Q: What does r²SCAN+rVV10 give for the reaction Sn-O-H* + ZrCl4 → Sn-O-ZrCl3* + HCl (next cycle's ligand exchange; following O-H* + SnCl4 → O-SnCl3* + HCl and then O-SnCl3* + H2O → O-SnCl2(OH)* + HCl and then O-SnCl2(OH)* + H2O → O-SnCl(OH)2* + HCl and then O-SnCl(OH)2* + H2O → O-Sn(OH)3* + HCl; the grafted Sn is bonded to one O and one OH of the surface) on SiO2(101) (α-cristobalite, 4.9 single silanols/nm²) (A_cell = 1.63 nm²) (remark: the starting surface has a lower form)?
A: The saddle-point distance R(H···Cl) of the bond formed in the reaction is 1.31 Å, the saddle-point distance R(Zr···O) of the bond formed in the reaction is 1.99 Å, the TS bond length of the scissile O-H bond is 1.83 Å and the TS bond length of the scissile Zr-Cl bond is 2.88 Å.